Calculated properties

We ran binary-encounter-Bethe (BEB) theory on G0W0 levels//ωB97X-D3(BJ) on gaseous In(vinyl)3 (name: trivinylindium) (remark: not checked against measurements) and found that its electron energy E_max at peak ionization cross section is 72 eV. We ran RPBE on V_O near the interface of HfO2/SiO2 on Si0.75Ge0.25(001) pseudomorphically strained to Si (0.3 Å into the Si0.75Ge0.25 from interface 1, the upper (001) face of Si0.75Ge0.25 against SiO2, total charge 0, reaction: Si-Si + H2S → Si-SH + H-Si) (remark: one path at one site in one model; an end point may not be fully relaxed; the path dips below its end; not checked against measurements) and found that its total-energy change from initial to final state is 1.60 eV. When the etch step (*Si)(*SiF)SiF2 + F2(g) → (*Si)SiF3 + *SiF2 (F2 breaking the Si-Si chain bond; once the site has reacted with 1 F2) on Si(110):F (1 F per top Si) (A_cell = 1.25 nm²) is calculated with transition-state theory on r²SCAN+rVV10 (remark: this method missed its lab check on barriers; a lower path may exist; for an etchant aimed at that atom, though a free one may go elsewhere), the log10(r/s⁻¹) for barrier crossing per vacant site from the gas at 1 Torr and 25 °C is 4.9, the log10(r/s⁻¹) for barrier crossing per vacant site from the gas at 1 Torr and 250 °C is 4.2, the log10(r/s⁻¹) for barrier crossing per vacant site from the gas at 1 Torr and 600 °C is 4.1, the log10 k (k in s⁻¹, reaction from the adsorbed state, 25 °C) is 11.6 and the log10 k (k in s⁻¹, reaction from the adsorbed state, 250 °C) is 11.8. We ran HISS on the N-decorated V_O near the interface of SiO2 on Si0.75Ge0.25(001) strained to match Si (located in Si0.75Ge0.25, interface 1 at a distance of 0.3 Å) (remark: one site in one model; shallow levels aren't counted; the defect moves or rebonds away from this site) and found that its most stable defect charge state with the Fermi energy at the valence-band maximum of Si0.75Ge0.25 is 1 e and its stable charge state for the Fermi level at the Si0.75Ge0.25 conduction band minimum is -1 e. When a Zn atom (bonded to 4 O; 3.71 Å from the defect) at an O vacancy (charge +2; the missing O was bonded to 1 In and 3 Zn; nearest metals Zn at 2.4 Å, In at 2.4 Å, Zn at 2.5 Å, Zn at 2.7 Å and Zn at 2.9 Å) in amorphous In-Zn oxide (In:Zn = 1:3) is calculated with r²SCAN (remark: such values missed their lab check; a learned potential made the glass), the ⁶⁷Zn quadrupole coupling C_Q (eQV_zz/h) is 16.7 MHz and the η (EFG) is 0.61. When germanium incorporated on the magnesium sublattice in orthorhombic ordered Mg0.5Zn0.5O (Pmc2_1) (ordered compound, μ_i set to the pure elements) is calculated with HSE06 (remark: not checked against measurements), the E_form (E_F at midgap) is 1.45 eV, the defect charge state q (E_F at midgap) is 2 e and the E_form at the VBM (q = +2) is -2.41 eV. We ran r²SCAN+rVV10 on a surface Pt atom (bonded to 9 Pt, and to N of the adsorbate; 0.1 Å above the adsorbate-free surface's top heavy atom; one of 3 alike) beside the adsorbed product of the step NH2* → NH* + H* (earlier: NH2 is adsorbed alone) on adsorbate-free Pt(111) (adsorbed at an areal density of 0.94/nm²) (remark: the program warned about the relaxation's electronic state; the product may have lower forms) and found that its d_min(Pt–Pt) is 2.71 Å, its upper end of the Pt–Pt bond-length range is 2.97 Å and its d(Pt–N_ads) is 1.99 Å. When a surface Ta atom (bonded to 5 N, and to O of the adsorbate; 0.4 Å below the adsorbate-free surface's top heavy atom) beside intact adsorbed acetone on clean, distorted cubic TaN(100) surface (adsorbed at an areal density of 0.65/nm²) is calculated with r²SCAN ΔSCF on r²SCAN+rVV10 geometries (remark: its lab check passed, but had no case like this; the thin slab distorts; the surface is metastable, as it has a lower form; the slab is probably too thin, so it may be 0.4 eV off; its calibration, in a metal, may not carry over), the binding energy of the Ta 4f7/2 photoemission line (zero at the Fermi level, calibrated using one measured line) is 24.22 eV. When F diffusion toward the bulk at the Si-terminated ZrSi2(021) surface (lattice axes ordered c < a < b, the least strongly bound of 4.9 F/nm² adsorbed atoms (3 per cell), the others staying on the surface, from its preferred surface site down to its preferred site in the top 2.58 Å) is calculated with RPBE on rescaled rev-vdW-DF2 geometries (remark: not checked against measurements; the saddle leads to a state with another adatom moved), the overall electronic energy barrier (w/o ZPVE) is 3.76 eV. We ran HISS on interstitial H in zinc-blende AlAs (F-43m) (net spin 1 μB at charge 0 and 0 μB at charge -1) (remark: one charge is never the lowest (negative U); from an extrapolated curve; such barriers missed their lab check, and real ones can be far lower) and found that its classical electron capture barrier at charge 0 from the configuration coordinate diagram is 0.14 eV, its E_b (Marcus), electron capture, q = 0 is 0.20 eV, its classical hole capture barrier at charge -1 from the configuration coordinate diagram is 0.00 eV and its activation barrier for capture of a hole at charge -1, Marcus model is 0.02 eV. We ran TASK on V_O with 2 added F near the m-HfO2(001)/a-SiO2 interface (0.6 angstroms inside the SiO2 (amorphous) from interface 1) (remark: one site in one model; the same calculation in HSE06 missed its lab check) and found that its 0/-2 transition energy with respect to the valence-band top of monoclinic HfO2 is 4.91 eV. We ran r²SCAN+rVV10 on the etch step *Ga + *SbH2 + HBr(g) → *Ga-Br + SbH3(g) (HBr turning SbH2 into SbH3; once the site has reacted with 2 HBr) on bare GaSb(110) (1.58 nm² cell) and found that its change in zero-point energy upon adsorption, before reaction is 0 eV and its change in zero-point energy from isolated reactants to isolated products is 0.00 eV. When the reaction O-Mn(C5H5)* + H2 → O-MnH* + CpH (co-reactant's ligand exchange; following O-H* + MnCp2 → O-Mn(C5H5)* + CpH; the grafted Mn is bonded to one O and one OH of the surface) on hydroxylated (101) surface of α-cristobalite SiO2, 4.9 OH nm⁻², all single silanols (in-plane supercell area 1.63 nm²) is calculated with transition-state theory on RPBE//r²SCAN+rVV10 (remark: r2SCAN+rVV10 missed its lab check on barriers; a lower path may exist; a second program differs on some of this step's energies; the reference surface isn't in its lowest form; the reference surface relaxed to a lower form), the log10(rate/s⁻¹) per free site from the gas at 1 Torr, 100 °C is -11.1, the log10(rate/s⁻¹) per free site from the gas at 1 Torr, 200 °C is -8.0, the log10(rate/s⁻¹) per free site from the gas at 1 Torr, 300 °C is -6.0 and the log10(rate/s⁻¹) per free site from the gas at 1 Torr, 400 °C is -4.6. We ran HSE06 on the scandium–nitrogen complex (Sc_Ga–N_i) in wurtzite GaN (P6_3mc) (total spin moment of 1 μB in the +2 charge state and 2 μB in the +1 charge state) (remark: the carrier changes its orbital on the way; from an extrapolated curve; such barriers missed their lab check, and real ones can be far lower) and found that its classical hole capture barrier at charge +1 from the configuration coordinate diagram is 0.13 eV. We ran PBEsol on the band of the antisymmetric Ti-O stretch of O bonded to three Ru and Ti (mixed with the Ru-O stretch of O bonded to three Ru and Ti; symmetric Ti-N stretch of N bonded to two C and Ti; one mode per cell) at the reacting site after the step Ti(NMe2)4 → Ti(NMe2)3* + NMe2* on Ru(0001) + 1/4 ML O (hcp hollows, 2×2) (1.0 nm² per periodic cell) (remark: the product may have lower forms) and found that its avg. bond length (stretching bonds) is 1.955 Å. We ran r²SCAN+rVV10 on the reaction I* + H* → HI(g) (recombinative desorption) at neighbouring atoms of two dimers in one row (Si-I and Ge-H) on 2×1-reconstructed Si(001) with all other surface sites terminated by H (A_cell = 2.36 nm²) and found that its outward dipole of the supercell after the reaction and removal of any gaseous by-product, minus that of the pre-reaction surface is 0.10 e Å.